hexagonal tantalum(III) nitride (TaN) in P-6m2, free-standing (11-20) slab, 0.44 nm thick,, 3 monolayers / RPBE on rescaled r2SCAN geometries (remark: not checked against measurements) / per-atom excess energy E_exc vs. bulk (0 K): 0.884 eV per atom / effective surface energy γ_eff at 0 K (excess energy per nominal area): 2.84 J m-2
hexagonal vanadium disilicide (VSi2) in P6_222, free-standing [2-1-10] nanowire (d = 0.79 nm), 18-atom V6Si12 repeat unit / PBEsol on rescaled r2SCAN geometries (remark: not checked against measurements; partly reconstructed from the ideal cut) / per-atom excess energy E_exc vs. bulk (0 K): 0.956 eV per atom / effective surface energy γ_eff at 0 K (excess energy per nominal area): 2.44 J m-2
cubic ruthenium monosilicide (RuSi) in Pm-3m, free-standing (110) slab, 0.82 nm thick,, 4 monolayers / r2SCAN (remark: not checked against measurements) / per-atom excess energy E_exc vs. bulk (0 K): 0.323 eV per atom / effective surface energy γ_eff at 0 K (excess energy per nominal area): 1.72 J m-2
Co in P63/mmc, free-standing 0.43 nm thick (10-10) film, 4 atomic layers, both faces Co-terminated and cut 0.71 Å above the next layer / PBEsol (remark: not checked against measurements) / per-atom excess energy E_exc vs. bulk (0 K): 0.812 eV per atom / effective surface energy γ_eff at 0 K (excess energy per nominal area): 2.68 J m-2
orthorhombic Ru2Si in Pnma, free-standing [001] nanowire (d = 0.45 nm), 9-atom Ru6Si3 repeat unit / PBEsol on rescaled r2SCAN geometries (remark: not checked against measurements; partly reconstructed from the ideal cut) / per-atom excess energy E_exc vs. bulk (0 K): 2.084 eV per atom / effective surface energy γ_eff at 0 K (excess energy per nominal area): 2.90 J m-2
Ag in Fm-3m, free-standing 1.06 nm diameter [100] nanowire, 21 atoms per repeat / RPBE on rescaled r2SCAN geometries (remark: not checked against measurements) / per-atom excess energy E_exc vs. bulk (0 K): 0.295 eV per atom / effective surface energy γ_eff at 0 K (excess energy per nominal area): 0.69 J m-2
cubic ruthenium monoaluminide (RuAl) in Pm-3m, free-standing [111] nanowire (d = 0.57 nm), 10-atom Al5Ru5 repeat unit / r2SCAN (remark: not checked against measurements; magnetic here, unlike the bulk, perhaps spuriously) / per-atom excess energy E_exc vs. bulk (0 K): 1.624 eV per atom / effective surface energy γ_eff at 0 K (excess energy per nominal area): 2.80 J m-2
Ta in Im-3m, free-standing 1.32 nm diameter [100] nanowire, 25 atoms per repeat / RPBE on rescaled r2SCAN geometries (remark: not checked against measurements) / per-atom excess energy E_exc vs. bulk (0 K): 0.825 eV per atom / effective surface energy γ_eff at 0 K (excess energy per nominal area): 2.37 J m-2
cubic wolfram (W) in Im-3m, free-standing (100) slab, 1.75 nm thick,, 11 monolayers / RPBE on rescaled r2SCAN geometries (remark: not checked against measurements) / per-atom excess energy E_exc vs. bulk (0 K): 0.444 eV per atom / effective surface energy γ_eff at 0 K (excess energy per nominal area): 3.83 J m-2
cubic platinum (Pt) in Fm-3m, free-standing (110) slab, 1.8 nm thick,, 13 monolayers / RPBE on rescaled PBEsol geometries (remark: not checked against measurements) / per-atom excess energy E_exc vs. bulk (0 K): 0.175 eV per atom / effective surface energy γ_eff at 0 K (excess energy per nominal area): 1.62 J m-2
cubic scandium trialuminide (Al3Sc) in Pm-3m, free-standing (111) slab, 4.95 nm thick,, 21 monolayers / PBEsol on rescaled r2SCAN geometries (remark: not checked against measurements) / per-atom excess energy E_exc vs. bulk (0 K): 0.059 eV per atom / effective surface energy γ_eff at 0 K (excess energy per nominal area): 1.39 J m-2
orthorhombic titanium monosilicide (TiSi) in Pnma, free-standing [001] nanowire (d = 0.82 nm), 18-atom Ti9Si9 repeat unit / PBEsol on rescaled r2SCAN geometries (remark: not checked against measurements) / per-atom excess energy E_exc vs. bulk (0 K): 0.966 eV per atom / effective surface energy γ_eff at 0 K (excess energy per nominal area): 2.18 J m-2
hexagonal tungsten monocarbide (WC) in P-6m2, free-standing [0001] nanowire (d = 0.87 nm), 16-atom W8C8 repeat unit / PBEsol on rescaled r2SCAN geometries (remark: not checked against measurements) / per-atom excess energy E_exc vs. bulk (0 K): 1.152 eV per atom / effective surface energy γ_eff at 0 K (excess energy per nominal area): 3.86 J m-2
cubic nickel monoaluminide (NiAl) in Pm-3m, free-standing [100] nanowire (d = 0.91 nm), 16-atom Al8Ni8 repeat unit / r2SCAN (remark: not checked against measurements; magnetic here, unlike the bulk, perhaps spuriously) / per-atom excess energy E_exc vs. bulk (0 K): 0.714 eV per atom / effective surface energy γ_eff at 0 K (excess energy per nominal area): 2.23 J m-2
cubic molybdenum (Mo) in Im-3m, free-standing [111] nanowire (d = 2.11 nm), 61 atoms per period / PBEsol on rescaled r2SCAN geometries (remark: not checked against measurements) / per-atom excess energy E_exc vs. bulk (0 K): 0.601 eV per atom / effective surface energy γ_eff at 0 K (excess energy per nominal area): 3.29 J m-2
Rh in Fm-3m, free-standing 1.35 nm thick (110) film, 10 atomic layers / RPBE on rescaled r2SCAN geometries (remark: not checked against measurements) / per-atom excess energy E_exc vs. bulk (0 K): 0.278 eV per atom / effective surface energy γ_eff at 0 K (excess energy per nominal area): 2.12 J m-2
hexagonal elemental ruthenium (Ru) in P6_3/mmc, free-standing [2-1-10] nanowire (d = 0.8 nm), 10 atoms per period / r2SCAN (remark: not checked against measurements; magnetic here, unlike the bulk, perhaps spuriously) / per-atom excess energy E_exc vs. bulk (0 K): 1.420 eV per atom / effective surface energy γ_eff at 0 K (excess energy per nominal area): 3.35 J m-2
Ir in Fm-3m, free-standing 0.45 nm diameter [110] nanowire, 3 atoms per repeat / r2SCAN (remark: not checked against measurements; the relaxation wasn't fully converged; magnetic here, unlike the bulk, perhaps spuriously) / per-atom excess energy E_exc vs. bulk (0 K): 2.605 eV per atom / effective surface energy γ_eff at 0 K (excess energy per nominal area): 3.27 J m-2
tetragonal tantalum monoarsenide (TaAs) in I4_1md, free-standing [110] nanowire (d = 0.95 nm), 20-atom Ta10As10 repeat unit / PBEsol on rescaled r2SCAN geometries (remark: not checked against measurements; partly reconstructed from the ideal cut) / per-atom excess energy E_exc vs. bulk (0 K): 0.737 eV per atom / effective surface energy γ_eff at 0 K (excess energy per nominal area): 1.64 J m-2
tetragonal copper dialuminide (CuAl2) in I4/mcm, free-standing [001] nanowire (d = 0.65 nm), 11-atom Al7Cu4 repeat unit / PBEsol on rescaled r2SCAN geometries (remark: not checked against measurements; partly reconstructed from the ideal cut) / formation energy per atom relative to the bulk compound at 0 K (chemical potential of excess atoms taken from copper metal): 0.859 eV per atom / excess energy per unit nominal surface area at 0 K with metallic copper as the reference for surplus atoms: 1.54 J m-2
tetragonal titanium trialuminide (Al3Ti) in I4/mmm, free-standing [100] nanowire (d = 0.65 nm), D022 structure, 8 atoms per repeat, as Al6Ti2 / RPBE on rescaled r2SCAN geometries (remark: not checked against measurements) / per-atom excess energy E_exc vs. bulk (0 K): 1.094 eV per atom / effective surface energy γ_eff at 0 K (excess energy per nominal area): 1.76 J m-2
cubic IrAl in Pm-3m, free-standing (111) slab, 0.43 nm thick,, atomic layers: 5, termination: Al on both faces / RPBE on rescaled r2SCAN geometries (remark: not checked against measurements) / formation energy per atom relative to the bulk compound at 0 K (chemical potential of excess atoms taken from aluminum metal): 0.561 eV per atom / excess energy per unit nominal surface area at 0 K with metallic aluminum as the reference for surplus atoms: 1.41 J m-2
cubic zirconium(III) nitride (ZrN) in Fm-3m, free-standing (100) slab, 1.83 nm thick,, 8 monolayers / PBEsol on rescaled r2SCAN geometries (remark: not checked against measurements) / per-atom excess energy E_exc vs. bulk (0 K): 0.128 eV per atom / effective surface energy γ_eff at 0 K (excess energy per nominal area): 1.58 J m-2
cubic nickel disilicide (NiSi2) in Fm-3m, free-standing [110] nanowire (d = 0.63 nm), 9-atom Ni3Si6 repeat unit / RPBE on rescaled r2SCAN geometries (remark: not checked against measurements) / per-atom excess energy E_exc vs. bulk (0 K): 0.690 eV per atom / effective surface energy γ_eff at 0 K (excess energy per nominal area): 1.29 J m-2
hexagonal molybdenum monophosphide (MoP) in P-6m2, free-standing [10-10] nanowire (d = 0.92 nm), 26-atom Mo13P13 repeat unit / PBEsol on rescaled r2SCAN geometries (remark: not checked against measurements) / per-atom excess energy E_exc vs. bulk (0 K): 1.086 eV per atom / effective surface energy γ_eff at 0 K (excess energy per nominal area): 2.82 J m-2
cubic aluminium (Al) in Fm-3m, free-standing (111) slab, 2.3 nm thick,, 10 monolayers / r2SCAN (remark: not checked against measurements) / per-atom excess energy E_exc vs. bulk (0 K): 0.080 eV per atom / effective surface energy γ_eff at 0 K (excess energy per nominal area): 0.93 J m-2
cubic PtAl in P2_13, free-standing [110] nanowire (d = 1.2 nm), 54-atom Al27Pt27 repeat unit / r2SCAN (remark: not checked against measurements) / per-atom excess energy E_exc vs. bulk (0 K): 0.616 eV per atom / effective surface energy γ_eff at 0 K (excess energy per nominal area): 2.05 J m-2
NbAs in I41md, free-standing 0.52 nm thick (100) film, 3 atomic layers / RPBE on rescaled r2SCAN geometries (remark: not checked against measurements) / per-atom excess energy E_exc vs. bulk (0 K): 0.883 eV per atom / effective surface energy γ_eff at 0 K (excess energy per nominal area): 2.05 J m-2
tetragonal tantalum monophosphide (TaP) in I4_1md, free-standing (100) slab, 0.5 nm thick,, 3 monolayers / PBEsol on rescaled r2SCAN geometries (remark: not checked against measurements) / per-atom excess energy E_exc vs. bulk (0 K): 1.201 eV per atom / effective surface energy γ_eff at 0 K (excess energy per nominal area): 3.08 J m-2
TiAl in P4/mmm, free-standing 0.42 nm thick (110) film, indices of the four-atom cell, 3 atomic layers, both faces Al-terminated / r2SCAN (remark: not checked against measurements) / formation energy per atom relative to the bulk compound at 0 K (chemical potential of excess atoms taken from aluminum metal): 0.636 eV per atom / excess energy per unit nominal surface area at 0 K with metallic aluminum as the reference for surplus atoms: 1.34 J m-2
cubic titanium(III) nitride (TiN) in Fm-3m, free-standing (100) slab, 0.42 nm thick,, 2 monolayers / RPBE on rescaled r2SCAN geometries (remark: not checked against measurements) / per-atom excess energy E_exc vs. bulk (0 K): 0.311 eV per atom / effective surface energy γ_eff at 0 K (excess energy per nominal area): 1.09 J m-2
cubic trimolybdenum silicide (Mo3Si) in Pm-3n, free-standing [100] nanowire (d = 0.48 nm), 6-atom Mo4Si2 repeat unit / RPBE on rescaled r2SCAN geometries (remark: not checked against measurements) / energy per atom relative to the bulk crystal at 0 K (excess atoms referenced to diamond-structure Si): 1.560 eV per atom / nominal-area surface energy γ (0 K, excess atoms at the chemical potential of bulk Si in the diamond structure): 2.01 J m-2